Simulation summary

1. (3-dimethylaminopropyl)dimethylindium adsorbed on hydroxylated β-Ga2O3(010), with 5.8 terminal OH and 5.8 bridging OH per nm², not dissociated, surface concentration 0.73E14 cm-2: r2SCAN+rVV10 (remark: partly dissociated, with a bond stretched by over 18%; a bond of the surface opens) net Bader charge of the adsorbate 0.35 e, E$_{vac}$(after adsorption) − E$_{vac}$(before adsorption) -1.14 eV
2. cyclic C(CHC)CCHCHCH adsorbed on the Ru(0001) surface: rev-vdW-DF2 net Bader charge of the adsorbate -1.06 e, ΔΦ$_{ads}$ at an area of 1.02 nm² per adsorbate -0.70 eV, largest harmonic frequency of the adsorbed species 3092 1/cm
3. SiCl$_{2}$SiCl$_{3}$(ads) on the mixed Ni–Si termination of NiSi(010) (unit cell edges b < a < c): rev-vdW-DF2 net Bader charge of the adsorbate -0.73 e, ΔΦ$_{ads}$ at an area of 1.16 nm² per adsorbate 0.52 eV, largest harmonic frequency of the adsorbed species 568 1/cm
4. InMe3 adsorbed on bare α-Al2O3(0001), not dissociated, surface concentration 0.73E14 cm-2: r2SCAN+rVV10 (remark: at best metastable, as a reacted form is lower in r2SCAN+rVV10) net Bader charge of the adsorbate 0.03 e, E$_{vac}$(after adsorption) − E$_{vac}$(before adsorption) -1.03 eV